First-principles data

SiC in P63/mmc, -1% uniaxial strain along [11-20] / CHGNet 0.3.0 (machine-learned potential) / strain energy 1.133 meV per atom / uniaxial stress (tension positive) -4.743 GPa
tetragonal hafnium germanate (HfGeO4) in P-4m2 / DFT (PBE) / calculated VBM–CBM gap 1.1 eV
zinc-blende gallium mononitride, +1.2% isotropic strain within the (110) plane / DFT (PBE) / lowest zone-center optical phonon frequency (negative if imaginary) 499.6 cm^-1
wurtzite cadmium(II) selenide in P63mc / DFT (PBE) / lowest zone-center optical phonon frequency (negative if imaginary) 30.66 cm^-1
cubic LiCaPb2 in F-43m, with the lattice vectors of LiCaIn2 / DFT (PBEsol) / mean nearest-neighbor separation 3.105 Å / mean distance between the lead site and the 8 closest atoms 3.105 Å
antimony(III) iodide (SbI3), sheet / DFT (PBE) / IP 6.3 eV
orthorhombic SrMnCr4O8 in Imm2 / PBE+U / a-axis lattice constant 8.244 Å / b-axis length 11.95 Å / unit-cell parameter c 3.812 Å
Ti3C2Si in P63/mmc / DFT-LDA (remark: doubtful: it includes the strain energy of another functional's geometry) / E_form -0.9 eV/atom
rhombohedral GaAlSb2 in R3m / DFT (PBEsol) / lowest zone-center optical phonon frequency (negative if imaginary) 43.98 cm^-1
wurtzite gallium monoarsenide / WC / Θ_D (elastic) 325.7 K [measured: GaAs (zincblende, F-43m): Debye temperature = 345 K (0 K, from elastic constants)]
ZrTe2, sheet / r2SCAN meta-GGA / density of states within about 0.2 eV of the Fermi energy 0.167 states/eV per atom
orthorhombic ReFeCoNi in Pmmm / DFT (PBE) (remark: not the ground state) / mean atomic volume 12 Å³/atom
SbNi2AlO6 in R3, +2% biaxial strain in the (0001) plane / DFT (PBE) / a-axis lattice constant 5.198 Å / unit-cell parameter c 13.43 Å / density ρ 5.738 g/cc / mean nearest-neighbor separation 1.988 Å / shortest center-to-vertex distance in the O coordination polyhedron 1.918 Å / first-shell O bond distance (max.) 2.128 Å
Pt4GeSi in P-6m2 / MACE-MPA-0 (machine-learned potential) / C11 190.0 GPa / C12 316.6 GPa / C13 169.8 GPa / C33 149.1 GPa / C44 29.24 GPa
InGaAs2 in Aem2 / DFT (PBEsol) / calculated VBM–CBM gap 0.0 eV [measured: Ga0.5In0.5As (alloy, F-43m): band gap = 0.75 eV]
hexagonal LaRu3Si2 in P6/mmm, +1.5% isotropic strain within the (0001) plane / DFT (PBE) / density of states within about 0.2 eV of the Fermi energy 0.822 states/eV per atom / strain energy 3.489 meV per atom / mean in-plane stress σ_∥ (positive = tensile) 1.632 GPa
tetragonal Hf2SeSF4 in P4/mmm / DFT-LDA (remark: doubtful: it includes the strain energy of another functional's geometry) / E_form -2.9 eV/atom
trigonal GaBNAs in P3m1 / r2SCAN+rVV10 / mean atomic volume 14 Å³/atom
trigonal Ga2NSb in P3m1 / r2SCAN meta-GGA / mean atomic volume 19 Å³/atom
Co7Cu in C2/m / MACE-MPA-0 (machine-learned potential) / E_form 0.1 eV/atom
trigonal V2WMoTe8 in P3m1, biaxially strained by +1% in the (0001) plane, cell otherwise fixed / rev-vdW-DF2 / density of states within about 0.4 eV of the Fermi energy 0.348 states/eV per atom / spin polarisation of the electronic states near the Fermi level -17.23 % / largest single-site spin moment (m_max) 0.887 μB / strain energy 2.129 meV per atom / mean in-plane stress σ_∥ (positive = tensile) 1.377 GPa
zinc-blende aluminium nitride / TPSS (remark: doubtful) / directionally averaged hole effective mass (harmonic mean) 0.641 mₑ
hexagonal boron nitride (BN) in P-6m2, biaxially strained by +4.5% in the (0001) plane, cell otherwise fixed / vdW-DF / strain energy 107.0 meV per atom / mean in-plane stress σ_∥ (positive = tensile) 36.47 GPa
trigonal CsRbCl2 in P-3m1, +2% isotropic strain within the (0001) plane / r2SCAN meta-GGA / calculated lowest direct bandgap 5.495 eV